First-principles data

[RPBE ΔSCF on r²SCAN+rVV10 geometries] clean NiSi(010) surface (indexed in Pnma with b as the shortest axis), Zn atom (bonded to 2 C, and to 2 Ni and Si of the surface) of intact adsorbed ZnEt2, coverage 0.44 per nm² (remark: not checked against measurements; the thin slab distorts; the surface is metastable, as it has a lower form; at best metastable, as a reacted form is lower): core-level Zn 2p3/2 binding-energy shift (relative to Zn bonded to 2 C in gaseous ZnEt2, after adding the adsorbate-free surface's work function) = -2.35 eV
[HSE06 ΔSCF on r²SCAN+rVV10 geometries] hydroxylated wurtzite ZnO(0001), with 5.6 bridging OH per nm², surface Zn atom (bonded to 3 O, and to Cl of the adsorbate; 1.3 Å below the adsorbate-free surface's top heavy atom) beside the adsorbed product of the step O-SnCl3* + H2O → O-SnCl2(OH)* + HCl (earlier: SnCl4 binds at O-H and loses Cl as HCl), coverage 0.92 per nm² (remark: its lab check passed, but had no case like this; the slab has an unscreened polarization field; the slab's own field lowers the top's lines by roughly 0.2 eV against the substrate's; the product may have lower forms): core-level Zn 2p3/2 binding-energy shift (relative to the substrate's own line) = 0.19 eV
[r²SCAN ΔSCF on r²SCAN+rVV10 geometries] hydroxyl-covered monoclinic HfO2(-111) with OH densities of 2.3 nm⁻² (terminal) and 2.3 nm⁻² (bridging), Zn atom (in HOZn; bonded to O, and to 2 O of the surface) of the adsorbed product of the step O-ZnEt* + H2O → O-Zn(OH)* + C2H6 (earlier: ZnEt2 binds at O-H and loses Et as C2H6), coverage 0.76 per nm² (remark: not checked against measurements; the product may have lower forms): core-level Zn 2p3/2 binding-energy shift (relative to Zn bonded to 2 C in gaseous ZnEt2) = -0.91 eV, initial-state part of the Zn 2p3/2 shift (relative to Zn bonded to 2 C in gaseous ZnEt2) = -0.27 eV, final-state (screening) part of the Zn 2p3/2 shift (relative to Zn bonded to 2 C in gaseous ZnEt2) = -0.64 eV
[PBEsol ΔSCF on r²SCAN+rVV10 geometries] bare zinc-blende ZnS(110), surface Zn atom (bonded to 3 S, and to O of the adsorbate; 0.3 Å below the adsorbate-free surface's top heavy atom; one of 2 alike) beside intact adsorbed MoO2Cl2, coverage 0.82 per nm² (remark: its lab check passed, but had no case like this): core-level Zn 2p3/2 binding-energy shift (relative to the substrate's own line) = -0.13 eV